Simulation summary

r2SCAN predicts that a neutral vacancy on the zinc sublattice (site 3 of 4) in HfZr2NbZn8 (Cm, #8) (36-atom cell, μi = μi(pure element)) has an E_form of 2.13 eV.
r2SCAN predicts that neutral antisite zirconium on the tin sublattice in Zr6RhSn (Pm-3, #200) (32-atom simulation cell) has a density of states N(E) averaged over approximately EF ± 0.4 eV of 1.145 states/eV per atom.
PET-OMat-S (machine-learned potential) predicts that Ag2PbMnCl6 (R-3, #148) has a VRH shear modulus G of 5.39 GPa, a VRH-averaged elastic modulus E of 15.28 GPa, an elastic tensor component C11 of 47.14 GPa, an elastic tensor component C12 of 28.20 GPa, an elastic tensor component C13 of 24.72 GPa and an elastic tensor component C33 of 33.49 GPa.
r2SCAN gives Sr2Zn3Al4Si (P-4m2, #115) a density of states N(E) averaged over approximately EF ± 0.4 eV of 0.301 states/eV per atom.